DFT results

[DFT-r2SCAN] MgRh₂NiC in P4/mmm, neutral vacant Rh site, 30-site supercell (remark: doubtful: the average over energy may be far from the value at the Fermi level itself, and can even change the other way): density of electronic states g(E) within roughly 0.4 eV on either side of the Fermi level = 0.382 states/eV per atom
[DFT-HSE06] NbIr in P4/mmm, Ca atom occupying a Nb lattice site, substituted fraction x = 1/16 (remark: doubtful): ΔE_sub = 2.32 eV
[AM05] Mn₆Co₆WGe₅ in P6̄2m, middle pair (remark: doubtful: it includes the strain energy of another functional's geometry): defect pairing energy (negative when pairing is favourable) = -0.098 eV
[PET-OMat-S (machine-learned potential)] Y₃RhNi in P2₁/m: volume = 23.1 Å^3/atom
[HSE03] americium trichloride (AmCl₃) in P6₃/m, (0001) surface, film thickness 4.1 Å: net spin moment = 1.50 μB/atom
[DFT-PBEsol] Ti₂ZnN MAX phase: density of electronic states g(E) within roughly 0.2 eV on either side of the Fermi level = 0.532 states/eV per atom
[DFT-r2SCAN] Pb₄MgSe₅ in I4: mass per unit volume = 7.403 g/cm^3, mean nearest-neighbor separation = 2.842 Å, unit cell dimension a = 9.550 Å, lattice constant c = 6.139 Å, mean interatomic distance between selenium and its 6 nearest neighbouring atoms = 3.044 Å
[SCAN] zinc-blende BeSe in F-43m: hole conductivity effective mass (directional harmonic mean) = 0.367 m_0
[DFT-r2SCAN] MgCdZnO₃ in C2/m: ΔHf = -1.86 eV atom⁻¹
[DFT-r2SCAN] Zn2SnSiP4 in I-4: unit cell dimension a = 5.514 Å, lattice constant c = 10.89 Å
[rMGGAC] H2CoO2 in P-3m1, sheet, 2 layers: spin polarization near the Fermi level = -100 %, maximum spin magnetic moment on a single atom = 2.768 Bohr magnetons
[DFT-HSE06] Na₃Ca₃AlP₄ in P6₃mc, Sb atom occupying a P lattice site (4-fold site), substituted fraction x = 1/16: theoretical widest DOS gap near the Fermi level EF = 1.717 eV, theoretical E_gap (HOMO-LUMO) = 1.717 eV
[DFT-PBEsol] CsRb₂Au₃Sb₂ in C2/m: theoretical electronic band gap = 0.99 eV
[PBEsol+DMFT] CaZrMn4Si4 in P4/mmm, Pb substituting for Si (site 2 of 2), 1 in 16: maximum PM-phase persistent d-shell moment = 1.998 Bohr magnetons, max. instantaneous d moment = 2.630 Bohr magnetons
[DFT-PBEsol] Rb₆Li₂Ag₄Bi₃Sb in Cm: ΔHf = -0.26 eV atom⁻¹
[DFT-r2SCAN] Au₃In₄Sn₂(100) in I4̄m2, film thickness 4.6 Å: density of electronic states g(E) within roughly 0.2 eV on either side of the Fermi level = 0.501 states/eV per atom
[DFT (LDA)] Rh3Ni in Pmmm, neutral Ni-on-Rh antisite (next to 2 Ni and 10 Rh), 32-atom cell, Rh-rich (remark: doubtful: it includes the strain energy of another functional's geometry): formation enthalpy = 0.21 eV
[DFT-r2SCAN] Ti₄RuNi₃Si₄ in Pm, neutral vacant Si site (site 4 of 4), 24-site supercell: mean radial displacement of the defect's first coordination shell (positive outward) = -0.072 Å, maximum change in position of a host atom = 0.223 Å
[DFT-r2SCAN] Ni₇As₂Te in I4/mmm, Zn atom occupying a Ni lattice site (12-fold site), dopant: Zn, 2.86%: unit cell dimension a = 3.857 Å, lattice constant c = 17.68 Å, average nearest-neighbor distance at the 12-coordinate dopant site = 2.663 Å, volume change per atom = 0.804 %
[DFT-r2SCAN] CrPd3Au in C2/c, (110) surface, 8.6 Å film (remark: not the ground state): γ_surf = 1.53 J/m²
[DFT-PBEsol] cesium dibromoiodate(I) (CsIBr₂) in R3̄m: bulk modulus K = 10 GPa
[DFT (LDA)] CsCl-type ruthenium monosilicide in Pm3̄m: density of electronic states g(E) within roughly 0.4 eV on either side of the Fermi level = 0.169 states/eV per atom
[DFT (LDA)] ordered Mg₀.₅Zn₁.₅SiO₄ in C2, neutral vacant Zn site (site 2 of 2), 28-site supercell: total magnetization of the cell = 2 Bohr magnetons, maximum spin magnetic moment on a single atom = 0.291 Bohr magnetons
[MGGAC] α-triniobium octabromide, nanosheet, layer count 1 (remark: doubtful): electron work function = 4.74 eV
[MACE-MPA-0 (machine-learned potential)] Mn₃FeB₄ in Pm: modulus of rigidity (Hill average) = 186.6 GPa, E_VRH = 436.1 GPa, Poisson's ratio (Hill) = 0.169, speed of sound (longitudinal, polycrystalline) = 8.211 km s⁻¹, transverse elastic wave velocity in the polycrystal = 5.184 km s⁻¹, ΘD (elastic) = 853.2 K
[DFT-HSE06] A15 niobium-three-tin, Au atom occupying a Nb lattice site, substituted fraction x = 1/24: ΔE_sub = -0.19 eV
[DFT-PBEsol] Hf₂Pd₃In(101̄0) in P3̄m1, film thickness 8.0 Å: electron work function = 4.20 eV
[AM05] Ba2BiNbO6 in I4/m, Ti substituting for Nb, 1 in 4 (remark: doubtful: it includes the strain energy of another functional's geometry): ΔE_sub = 0.74 eV
[RPA@r2SCAN] NbV₂Cr in C2/m (remark: doubtful: it includes the strain energy of another functional's geometry): ΔH_mix relative to V₃Cr (Immm) and Nb₃Cr (Immm) = 24.57 meV atom⁻¹
[rVV10] TaSn2S4Se2 in P1, neutral Se vacancy (next to 1 Sn and 2 Ta), 36-atom cell: density of electronic states g(E) within roughly 0.4 eV on either side of the Fermi level = 0.326 states/eV per atom
[DFT (LDA)] L10 AuCu: density of electronic states g(E) within roughly 0.4 eV on either side of the Fermi level = 0.304 states/eV per atom
[DFT-r2SCAN] YAgS2 in P2/m, (100) surface, 6.5 Å film: γ_surf = 0.41 J/m²